DFT results

1. bare W(110), surface W atom (bonded to 10 W, and to 2 C and Mg of the adsorbate; 0.2 Å above the adsorbate-free surface's top heavy atom; one of 2 alike) beside intact adsorbed MgCp2, coverage 0.88 per nm²: PBEsol ΔSCF on r²SCAN+rVV10 geometries (remark: its lab check passed, but had no case like this; partly dissociated, with a bond stretched by over 18%) EB(W 4f7/2) (EF = 0, calibrated to one experimental line) 31.29 eV, W 4f7/2 binding energy shift relative to the substrate peak -0.10 eV